Compound	Space group	Case	Theory	Remark	Result
CoAgSn2	P-3m1	-	PBE	without LO-TO splitting	top zone-centre optical mode 201 cm^-1
Sb1 Sn1 Te4 Y1	-	atomically thin sheet, lattice fixed to that of SnBiSbTe₄	PBE	-	calculated lowest direct bandgap 0.605 eV
Cd4 Mg2 S5 Te1	P3m1, No. 156	-	PBE	-	density ρ 4.077 g cm⁻³; mean distance to the closest neighbouring atom 2.541 angstrom; lattice constant a 4.225 angstrom; c lattice constant 20.71 angstrom; average of the 4 shortest interatomic distances from the Mg site 2.585 angstrom
Al1 As4 Ga2 In1	P4̄m2, No. 115	uniaxially strained by -0.75% along [110]	MACE-MPA-0 (machine-learned potential)	-	V/N 25.0 Å³ per atom
CoNiSi2	P21	-	PBE	-	density of electronic states g(E) within roughly 0.2 eV on either side of the Fermi level 0.418 states/eV per atom
Sr3NiTa2O9	P-3m1	-	r2SCAN	-	calculated E_g sampled on the k-grid (possibly larger than the full-zone gap, set to 0 when less than 0.1 eV) 3.10 eV
C3 Pb1 Si2	Imm2, No. 44	uniaxially strained by +2.4% along [010]	PBEsol	without LO-TO splitting	top zone-centre optical mode 797 cm^-1
Hf1 Mo1 Se5	I4mm, No. 107	under an applied pressure of 1 GPa	PET-OMat-S (machine-learned potential)	-	V/N 39.8 Å³ per atom